Computed values

| formula | system | functional | remark | result |
|---|---|---|---|---|
| oxygen vacancy with incorporated nitrogen near the interface between amorphous HfO2 and the amorphous InGa3Zn2O8 beneath it | 1.0 angstroms inside the HfO2 (amorphous) from interface 1 | DFT-HSE06 | one site in one model; includes a wider rearrangement of the stack; a lower structure may be missing; not checked against measurements | energy change on passivation, atoms exchanged with N2 molecules, Fermi level at midgap of amorphous InGa3Zn2O8 (negative if exothermic) 1.13 eV; passivation reaction energy at the midgap Fermi level of amorphous InGa3Zn2O8, NH3 consumed and 3/2 H2 formed (negative if exothermic) 2.24 eV |
| oxygen vacancy with incorporated nitrogen near the interface between amorphous HfO2 and the amorphous In3GaZn2O8 beneath it | 0.5 angstroms inside the In3GaZn2O8 (amorphous) from interface 1 | HISS | one site in one model; a lower structure may be missing; includes a wider rearrangement of the stack; not checked against measurements | energy change on passivation, atoms exchanged with N2 molecules, Fermi level at midgap of amorphous In3GaZn2O8 (negative if exothermic) 1.20 eV; passivation reaction energy at the midgap Fermi level of amorphous In3GaZn2O8, NH3 consumed and 3/2 H2 formed (negative if exothermic) 2.42 eV |